{"compound": "MoIn₃₁Sn₁₆SbTe₁₅", "space_group": "P1", "method": "r2SCAN+rVV10", "V/N [Å^3/atom]": 35.6}
{"compound": "CaLaCoNiAl₄", "space_group": "P2₁/m", "method": "r2SCAN", "V/N [Å^3/atom]": 18.9}
{"compound": "CaMg9Si10As20", "space_group": "P21", "method": "HSE06", "calculated energy band gap [eV]": 2.10}
{"compound": "CuAlSi₂P₄", "space_group": "I-42m", "method": "HSE06", "calculated energy band gap [eV]": 1.26}
{"compound": "Mo3Ni11C2", "space_group": "Cmmm", "method": "r2SCAN", "remark": "the magnetic order is undecided", "maximum magnetic moment on an individual atom [μ_B]": 0.49, "magnetization [T]": 0.20, "abs((N_↑ − N_↓)/(N_↑ + N_↓)) at E_F [%]": 4, "energy of the lowest non-ferromagnetic order relative to the ferromagnetic state [meV per magnetic atom]": 2}
{"compound": "calcium rhodium palladium silicide CaRhPdSi", "space_group": "Cmcm", "method": "r2SCAN", "V/N [Å^3/atom]": 18.2}
{"compound": "scandium oxide Sc₃O", "space_group": "R-3m", "method": "r2SCAN", "formation enthalpy [eV/atom]": -1.52}
{"compound": "Cs3RbPtTe", "space_group": "P21/m", "method": "r2SCAN+rVV10", "formation enthalpy [eV/atom]": -0.66}